DFT results

When Na₂MnAuBr₆ (#1) is calculated with r²SCAN+U+rVV10, the computed minimum direct band gap is 0.16 eV and the bandgap calculated with spin–orbit coupling (SOC) is 0.00 eV. We ran r²SCAN+U+rVV10 on CsTl₂Mn₃Cl₉ (#166) and found that its band center ε_3d − E_VBM of occupied Mn states is -2.79 eV, its n(Cl 3p) per atom summed over filled states is 5.6 and its band center ε_3p − E_VBM of occupied Cl states is -2.33 eV. We ran r2SCAN on Ca2Pt3ZnAl4 (P-4m2) and found that its real permittivity ε′ at 633 nm is -15 and its dielectric loss factor ε″ at 633 nm wavelength is 15. We ran r²SCAN+rVV10 on C12H11N3 (P21) and found that its dNN(H–N) is 1.03 angstrom, its dNN(C–H) is 1.08 angstrom, its nearest-neighbour N–N distance is 1.27 angstrom and its dNN(C–N) is 1.39 angstrom.